Relaxed structures from a DFT study of Cd on Zn's site at the perfect screw dislocation in ZnTe (F-43m)

They can include metastable forms and reference structures, such as a clean host or a free molecule. Learned potentials proposed many of the starting structures, and made any amorphous part.

Carriers that the clean core traps (288 Te and 288 Zn atoms, charge -1, net moment 0.8 μB), relaxed in r2SCAN:
576
Lattice="22.9788 -21.1906 2.1604 22.2197 21.1906 -2.162 0 0 17.2967" pbc="T T T"
Zn 32.447 11.051 -1.028
Te 14.89 10.087 -0.869
Te 29.928 10.22 -0.792
Zn 14.906 7.437 -0.75
Zn 17.39 10.967 -0.692
Te 17.386 13.611 -0.695
Zn 27.392 14.599 -0.668
Te 19.93 6.577 -0.555
Te 27.435 6.677 -0.573
Te 22.41 10.14 -0.596
Zn 24.9 11.05 -0.624
Te 24.897 13.698 -0.58
Zn 19.874 14.516 -0.574
Zn 22.415 7.492 -0.518
Zn 19.955 3.929 -0.358
Zn 27.442 4.038 -0.384
Te 19.853 17.162 -0.435
Zn 22.331 18.079 -0.391
Te 24.977 3.105 -0.29
Te 22.242 20.722 -0.112
Te 22.622 -0.468 0.071
Zn 17.654 0.376 0.071
Zn 25.077 0.469 0.06
Te 15.213 -0.557 0.175
Te 30.027 -0.414 0.171
Te 6.107 3.156 0.33
Zn 22.711 -3.111 0.35
Te 27.75 -3.938 0.462
Zn 38.77 3.868 0.469
Zn 15.233 -3.171 0.571
Zn 30.264 -3.08 0.583
Zn 8.559 4.098 0.629
Te 36.289 2.942 0.7
Te 8.595 6.722 0.76
Te 32.822 -7.487 0.874
Zn 12.745 -6.667 0.964
Te 12.742 -4.036 0.974
Zn 33.727 7.497 0.989
Te 11.114 10.149 1.028
Te 35.341 -4.034 1.147
Zn 11.127 7.5 1.127
Te 33.714 10.146 1.091
Te 10.223 -7.491 1.244
Zn 35.344 -6.664 1.155
Zn 13.63 10.984 1.26
Te 13.69 2.944 1.421
Te 31.195 6.721 1.36
Zn 28.664 11.093 1.395
Zn 37.831 -3.17 1.55
Zn 7.664 -3.08 1.536
Zn 31.159 4.096 1.492
Te 16.162 6.533 1.453
Te 18.651 10.091 1.487
Te 26.168 10.191 1.53
Te 28.668 13.74 1.465
Zn 16.124 14.488 1.455
Zn 18.654 7.44 1.582
Zn 26.169 7.545 1.591
Zn 21.141 11 1.562
Te 21.138 13.649 1.586
Zn 23.627 14.559 1.597
Te 5.151 -3.94 1.659
Zn 16.171 3.869 1.652
Te 23.685 6.629 1.656
Te 23.601 17.207 1.747
Te 21.238 3.056 1.841
Te 28.708 3.153 1.792
Zn 23.709 3.984 1.848
Te 37.813 -0.556 1.948
Te 7.427 -0.413 1.957
Zn 40.254 0.375 2.05
Zn 2.477 0.47 2.062
Zn 13.825 0.32 2.241
Zn 21.367 0.421 2.204
Te 18.913 -0.512 2.258
Te 26.332 -0.428 2.26
Zn 28.771 0.539 2.275
Te 21.617 -18.135 2.442
Zn 24.087 -17.205 2.435
Zn 9.694 0.692 2.426
Te 23.981 -3.983 2.536
Zn 18.968 -3.153 2.546
Zn 4.84 4.042 2.506
Te 24.064 -14.561 2.626
Zn 26.467 -3.073 2.584
Te 40.08 3.001 2.568
Zn 19.033 -13.752 2.7
Zn 26.547 -13.643 2.691
Zn 21.521 -10.191 2.721
Te 21.518 -7.542 2.697
Zn 24.006 -6.631 2.685
Te 16.495 -4.067 2.723
Te 16.542 -14.659 2.828
Te 19.031 -11.101 2.795
Te 26.548 -10.998 2.752
Te 29.047 -7.449 2.816
Zn 16.504 -6.704 2.828
Te 31.571 -3.918 2.817
Te 9.869 3.254 2.819
Zn 29.043 -10.095 2.887
Zn 14.01 -10.209 3.022
Zn 31.56 -6.574 2.99
Te 34.237 -0.494 2.991
Zn 35.037 3.927 2.973
Te 14.005 -7.567 3.09
Te 34.991 6.581 3.096
Zn 11.501 -3.084 3.168
Zn 34.1 -3.083 3.277
Te 12.392 6.585 3.345
Zn 32.448 11.051 3.296
Te 36.603 -7.565 3.352
Zn 8.961 -6.577 3.451
Te 11.639 -0.494 3.456
Zn 12.439 3.931 3.471
Zn 29.922 7.581 3.546
Te 14.89 10.088 3.455
Te 29.929 10.22 3.532
Te 8.972 -3.921 3.628
Te 32.468 3.252 3.626
Zn 14.906 7.438 3.574
Zn 17.39 10.967 3.632
Te 17.386 13.612 3.629
Te 39.092 -4.065 3.722
Te 22.41 10.14 3.729
Zn 24.9 11.05 3.7
Te 24.897 13.698 3.744
Zn 19.874 14.516 3.75
Zn 27.392 14.599 3.656
Te 19.93 6.577 3.769
Te 27.435 6.678 3.752
Zn 22.415 7.492 3.806
Zn 41.566 -3.153 3.899
Zn 3.867 -3.074 3.861
Te 17.482 3.001 3.878
Zn 27.442 4.038 3.94
Te 19.853 17.162 3.889
Zn 22.331 18.079 3.933
Zn 32.295 0.691 4.029
Te 24.977 3.105 4.034
Zn 19.955 3.929 3.966
Te 41.511 -0.512 4.187
Te 3.733 -0.427 4.186
Zn 36.422 0.318 4.207
Zn 43.965 0.421 4.241
Zn 6.171 0.541 4.174
Te 22.242 20.722 4.212
Te 22.623 -0.468 4.396
Zn 17.654 0.376 4.395
Zn 25.078 0.47 4.385
Te 15.213 -0.557 4.499
Te 30.027 -0.412 4.492
Te 25.354 -18.085 4.573
Zn 20.334 -17.262 4.641
Te 20.234 -4.029 4.72
Zn 22.711 -3.11 4.674
Te 6.107 3.156 4.654
Te 20.309 -14.614 4.837
Zn 22.794 -13.698 4.8
Te 27.75 -3.938 4.786
Zn 38.769 3.868 4.794
Te 27.813 -14.51 4.855
Te 22.789 -11.05 4.878
Zn 25.279 -10.138 4.906
Te 25.276 -7.49 4.862
Zn 20.254 -6.674 4.857
Zn 15.233 -3.171 4.895
Zn 30.264 -3.079 4.908
Zn 15.284 -13.756 5.031
Zn 17.769 -10.225 4.975
Te 17.766 -7.58 4.978
Zn 27.771 -6.589 4.95
Te 36.289 2.942 5.023
Zn 8.559 4.098 4.953
Zn 30.301 -13.607 5.058
Te 30.308 -10.968 5.073
Te 8.595 6.722 5.084
Te 15.27 -11.106 5.151
Te 32.821 -7.487 5.198
Zn 32.826 -10.136 5.308
Zn 12.745 -6.667 5.288
Te 12.742 -4.036 5.298
Zn 33.727 7.497 5.313
Te 11.114 10.149 5.352
Te 33.714 10.146 5.415
Zn 35.344 -6.665 5.479
Te 35.34 -4.035 5.471
Zn 11.127 7.5 5.451
Te 10.223 -7.491 5.568
Zn 13.63 10.984 5.584
Te 13.69 2.944 5.745
Te 31.195 6.721 5.684
Zn 28.664 11.093 5.719
Zn 31.158 4.097 5.816
Te 16.162 6.533 5.777
Te 18.651 10.091 5.811
Te 28.668 13.74 5.789
Zn 16.124 14.488 5.779
Zn 37.831 -3.17 5.874
Zn 7.664 -3.08 5.86
Zn 18.654 7.44 5.906
Zn 26.169 7.545 5.915
Te 26.168 10.191 5.854
Zn 21.141 11 5.886
Te 21.138 13.649 5.91
Zn 23.627 14.559 5.921
Te 5.15 -3.94 5.983
Zn 16.171 3.869 5.976
Te 23.685 6.629 5.981
Te 28.707 3.153 6.117
Te 23.601 17.207 6.071
Te 21.238 3.056 6.165
Zn 23.709 3.984 6.172
Te 37.811 -0.557 6.272
Te 7.427 -0.413 6.281
Zn 40.252 0.375 6.374
Zn 2.477 0.47 6.386
Zn 21.366 0.421 6.528
Te 18.913 -0.512 6.583
Te 26.333 -0.428 6.585
Zn 13.825 0.32 6.565
Zn 28.772 0.539 6.599
Te 21.617 -18.135 6.766
Zn 24.087 -17.206 6.759
Zn 9.694 0.692 6.75
Zn 4.84 4.041 6.83
Te 24.063 -14.561 6.95
Te 23.981 -3.983 6.86
Zn 18.968 -3.153 6.87
Zn 26.467 -3.073 6.909
Te 40.079 3.001 6.892
Zn 19.033 -13.752 7.024
Zn 26.547 -13.643 7.015
Zn 21.521 -10.191 7.045
Te 21.518 -7.542 7.021
Zn 24.006 -6.631 7.01
Te 16.495 -4.067 7.047
Te 19.031 -11.101 7.119
Te 26.548 -10.998 7.076
Te 29.047 -7.449 7.141
Te 31.571 -3.918 7.141
Te 9.869 3.254 7.143
Te 16.541 -14.659 7.152
Zn 29.043 -10.095 7.211
Zn 16.504 -6.704 7.152
Zn 14.01 -10.209 7.346
Zn 31.56 -6.574 7.315
Te 34.238 -0.493 7.314
Zn 35.037 3.927 7.297
Te 14.004 -7.567 7.414
Te 34.991 6.58 7.42
Zn 11.501 -3.084 7.492
Zn 34.1 -3.083 7.601
Zn 32.448 11.051 7.62
Te 36.603 -7.565 7.677
Te 12.392 6.585 7.669
Zn 8.961 -6.577 7.775
Te 11.639 -0.494 7.78
Zn 12.439 3.931 7.795
Te 14.89 10.087 7.78
Zn 14.906 7.437 7.898
Zn 29.921 7.581 7.871
Te 29.929 10.22 7.857
Te 39.092 -4.065 8.046
Te 8.972 -3.921 7.952
Te 32.468 3.252 7.95
Zn 17.39 10.967 7.956
Zn 24.9 11.05 8.025
Te 17.386 13.612 7.953
Zn 27.392 14.599 7.98
Te 19.93 6.577 8.093
Te 27.435 6.678 8.076
Zn 22.415 7.492 8.13
Te 22.41 10.14 8.053
Te 24.897 13.698 8.068
Zn 19.874 14.516 8.074
Zn 41.566 -3.153 8.223
Zn 3.867 -3.073 8.185
Te 17.482 3.001 8.202
Te 19.853 17.162 8.213
Zn 19.955 3.929 8.29
Zn 27.442 4.039 8.265
Zn 22.331 18.079 8.257
Zn 32.295 0.691 8.352
Te 24.977 3.105 8.358
Te 41.511 -0.512 8.511
Te 3.732 -0.427 8.51
Zn 36.422 0.318 8.532
Zn 6.171 0.541 8.499
Te 22.242 20.722 8.537
Zn 43.965 0.421 8.565
Te 22.623 -0.468 8.72
Zn 17.654 0.376 8.719
Zn 25.078 0.47 8.709
Te 15.213 -0.557 8.823
Te 30.027 -0.412 8.817
Te 25.354 -18.086 8.897
Zn 20.333 -17.262 8.965
Te 20.233 -4.029 9.044
Zn 22.711 -3.11 8.998
Te 6.106 3.156 8.979
Zn 22.794 -13.698 9.124
Te 27.75 -3.938 9.111
Zn 38.769 3.868 9.118
Te 20.308 -14.614 9.161
Te 27.813 -14.51 9.179
Te 22.789 -11.05 9.202
Zn 25.279 -10.138 9.23
Te 25.276 -7.49 9.186
Zn 20.254 -6.674 9.181
Zn 15.233 -3.171 9.22
Zn 30.264 -3.078 9.232
Zn 17.769 -10.225 9.299
Te 17.766 -7.58 9.302
Zn 27.771 -6.59 9.274
Te 36.288 2.942 9.347
Zn 8.559 4.098 9.277
Zn 15.284 -13.756 9.355
Zn 30.301 -13.607 9.382
Te 30.308 -10.968 9.397
Te 8.595 6.722 9.408
Te 15.27 -11.106 9.475
Te 32.821 -7.487 9.522
Zn 32.826 -10.136 9.632
Zn 12.745 -6.667 9.612
Te 12.742 -4.036 9.623
Zn 33.727 7.496 9.637
Te 11.114 10.149 9.676
Te 33.714 10.145 9.739
Zn 35.343 -6.665 9.803
Te 35.34 -4.034 9.795
Zn 11.127 7.5 9.775
Te 10.223 -7.491 9.892
Zn 13.63 10.983 9.908
Te 31.195 6.721 10.008
Zn 28.664 11.093 10.043
Te 13.69 2.944 10.069
Zn 31.158 4.097 10.141
Te 16.162 6.533 10.101
Te 18.651 10.091 10.136
Te 28.667 13.74 10.113
Zn 16.124 14.488 10.103
Zn 37.831 -3.17 10.198
Zn 7.664 -3.08 10.185
Zn 18.654 7.44 10.23
Zn 26.169 7.545 10.24
Te 26.168 10.191 10.179
Zn 21.141 11 10.21
Te 21.138 13.649 10.234
Zn 23.627 14.559 10.245
Te 5.15 -3.94 10.307
Zn 16.17 3.869 10.3
Te 23.685 6.628 10.305
Te 28.707 3.153 10.442
Te 23.601 17.207 10.395
Te 21.238 3.056 10.489
Zn 23.709 3.984 10.496
Te 37.812 -0.556 10.596
Te 7.427 -0.412 10.605
Zn 40.253 0.375 10.698
Zn 2.477 0.47 10.71
Te 18.913 -0.512 10.907
Te 26.332 -0.428 10.909
Zn 13.825 0.32 10.889
Zn 21.367 0.421 10.852
Zn 28.771 0.539 10.924
Te 21.617 -18.135 11.09
Zn 24.087 -17.206 11.083
Zn 9.694 0.692 11.074
Te 23.981 -3.983 11.184
Zn 18.968 -3.153 11.194
Zn 26.467 -3.073 11.233
Te 40.08 3.001 11.216
Zn 4.84 4.041 11.155
Te 24.063 -14.561 11.274
Zn 19.033 -13.752 11.348
Zn 26.547 -13.643 11.339
Te 21.518 -7.542 11.345
Zn 24.006 -6.631 11.334
Te 19.031 -11.101 11.443
Te 26.548 -10.998 11.4
Zn 21.521 -10.191 11.369
Te 16.495 -4.067 11.371
Te 16.541 -14.659 11.476
Zn 29.043 -10.096 11.535
Te 29.047 -7.449 11.465
Zn 16.504 -6.704 11.476
Te 31.57 -3.918 11.465
Te 9.869 3.254 11.467
Zn 31.56 -6.574 11.639
Te 34.237 -0.493 11.637
Zn 35.037 3.927 11.622
Zn 14.01 -10.209 11.67
Te 14.005 -7.567 11.739
Te 34.992 6.581 11.744
Zn 11.501 -3.084 11.816
Zn 34.099 -3.082 11.925
Zn 32.447 11.051 11.944
Te 36.603 -7.565 12.001
Te 12.392 6.585 11.993
Zn 8.961 -6.577 12.1
Te 11.639 -0.494 12.104
Zn 12.439 3.931 12.12
Te 14.89 10.087 12.104
Zn 14.906 7.437 12.223
Zn 29.921 7.582 12.194
Te 29.928 10.22 12.181
Te 8.972 -3.921 12.276
Te 32.468 3.252 12.275
Zn 17.39 10.967 12.28
Zn 24.9 11.05 12.349
Te 17.386 13.611 12.277
Zn 27.392 14.599 12.304
Te 39.093 -4.065 12.37
Te 19.929 6.577 12.417
Te 27.435 6.677 12.4
Te 22.41 10.14 12.377
Te 24.897 13.698 12.392
Zn 19.874 14.516 12.398
Zn 41.567 -3.153 12.547
Zn 3.867 -3.073 12.51
Te 17.482 3.001 12.526
Zn 22.415 7.492 12.454
Te 19.853 17.162 12.537
Zn 19.955 3.929 12.614
Zn 27.442 4.038 12.59
Zn 22.331 18.079 12.581
Zn 32.295 0.691 12.676
Te 24.977 3.104 12.683
Te 41.511 -0.512 12.835
Te 3.733 -0.427 12.834
Zn 6.171 0.541 12.823
Zn 36.423 0.317 12.854
Zn 43.965 0.421 12.89
Te 22.242 20.722 12.861
Te 22.623 -0.468 13.044
Zn 17.654 0.376 13.043
Zn 25.078 0.47 13.034
Te 15.213 -0.557 13.147
Te 30.027 -0.412 13.14
Te 25.354 -18.086 13.221
Zn 20.334 -17.262 13.289
Zn 22.711 -3.11 13.322
Te 6.107 3.156 13.303
Zn 22.794 -13.698 13.448
Te 20.233 -4.029 13.368
Te 27.75 -3.938 13.435
Zn 38.769 3.868 13.442
Te 20.309 -14.614 13.485
Te 27.813 -14.51 13.503
Te 22.789 -11.05 13.526
Te 25.276 -7.491 13.511
Zn 20.254 -6.674 13.505
Zn 15.232 -3.171 13.544
Zn 17.77 -10.225 13.623
Zn 25.279 -10.139 13.554
Te 17.766 -7.58 13.626
Zn 27.772 -6.59 13.598
Zn 30.263 -3.079 13.557
Zn 8.559 4.098 13.601
Zn 15.285 -13.756 13.679
Zn 30.301 -13.607 13.707
Te 30.308 -10.968 13.721
Te 36.289 2.942 13.672
Te 8.595 6.722 13.732
Te 15.27 -11.106 13.799
Te 32.821 -7.487 13.846
Zn 12.745 -6.667 13.936
Te 12.742 -4.036 13.947
Zn 32.826 -10.136 13.956
Zn 33.728 7.497 13.961
Te 11.114 10.149 14
Zn 35.343 -6.665 14.127
Te 35.341 -4.034 14.118
Zn 11.127 7.5 14.1
Te 33.714 10.146 14.064
Te 10.223 -7.491 14.216
Zn 13.63 10.984 14.233
Te 31.195 6.723 14.332
Te 13.69 2.944 14.394
Te 16.162 6.533 14.425
Zn 28.664 11.093 14.367
Te 28.668 13.739 14.438
Zn 16.124 14.488 14.427
Zn 37.832 -3.17 14.522
Zn 7.664 -3.08 14.509
Zn 31.159 4.1 14.465
Te 18.651 10.091 14.46
Te 26.168 10.191 14.503
Zn 21.141 11 14.534
Te 5.151 -3.94 14.631
Zn 16.171 3.869 14.624
Te 23.684 6.628 14.629
Zn 18.654 7.44 14.554
Zn 26.169 7.545 14.563
Te 21.138 13.649 14.558
Zn 23.627 14.559 14.569
Te 23.601 17.207 14.719
Te 21.238 3.056 14.813
Te 28.709 3.153 14.766
Zn 23.709 3.984 14.82
Te 37.81 -0.557 14.921
Te 7.427 -0.413 14.93
Zn 40.251 0.374 15.022
Zn 2.477 0.47 15.034
Te 18.913 -0.512 15.231
Te 26.336 -0.426 15.233
Zn 13.825 0.32 15.214
Zn 21.366 0.422 15.176
Zn 28.776 0.539 15.25
Te 21.617 -18.135 15.414
Zn 24.087 -17.206 15.407
Zn 9.694 0.692 15.398
Te 23.981 -3.983 15.509
Zn 18.968 -3.153 15.518
Te 40.08 3 15.54
Zn 4.84 4.042 15.479
Te 24.064 -14.561 15.598
Zn 26.466 -3.072 15.557
Zn 19.033 -13.752 15.672
Zn 26.547 -13.643 15.664
Te 26.548 -10.998 15.724
Zn 21.521 -10.19 15.693
Te 21.518 -7.542 15.669
Zn 24.006 -6.631 15.658
Te 16.495 -4.066 15.695
Te 16.542 -14.659 15.8
Te 19.031 -11.101 15.767
Te 29.047 -7.449 15.789
Zn 16.504 -6.703 15.8
Te 31.572 -3.918 15.789
Te 9.869 3.254 15.791
Zn 29.043 -10.095 15.859
Zn 35.038 3.926 15.945
Zn 14.011 -10.209 15.994
Zn 31.56 -6.573 15.963
Te 34.24 -0.492 15.964
Te 14.005 -7.567 16.063
Zn 11.501 -3.084 16.141
Te 34.992 6.58 16.068
Zn 34.102 -3.082 16.249
Te 36.603 -7.565 16.325
Te 12.392 6.585 16.317
Zn 8.961 -6.577 16.424
Te 11.639 -0.494 16.429
Zn 12.439 3.931 16.444
Zn 29.921 7.581 16.52
Te 8.972 -3.921 16.6
Te 32.469 3.252 16.598
Te 39.093 -4.066 16.694
Zn 3.867 -3.074 16.834
Zn 41.567 -3.153 16.871
Te 17.482 3.001 16.85
Zn 32.294 0.692 17
Zn 6.171 0.541 17.147
Te 41.512 -0.512 17.158
Te 3.733 -0.427 17.158
Zn 36.422 0.319 17.183
Zn 43.965 0.421 17.213
Te 25.354 -18.085 17.545
Zn 20.334 -17.262 17.613
Te 20.233 -4.029 17.692
Te 20.309 -14.614 17.809
Te 27.813 -14.51 17.827
Zn 22.794 -13.698 17.772
Te 25.276 -7.491 17.835
Zn 20.254 -6.674 17.83
Te 22.789 -11.05 17.851
Zn 17.769 -10.225 17.947
Zn 25.279 -10.139 17.878
Zn 27.772 -6.59 17.923
Zn 15.285 -13.756 18.003
Zn 30.301 -13.607 18.031
Te 30.308 -10.968 18.045
Te 17.766 -7.58 17.95
Te 15.27 -11.106 18.123
Zn 32.827 -10.135 18.28
